Computed values

At the PET-MAD-S 1.6 (machine-learned potential) level, In2B5N6P [R3m] shows a volume of 9.2 Å^3/atom.
At the HSE06 level, V2BC [Amm2] shows an enthalpy of formation of -0.67 eV per atom.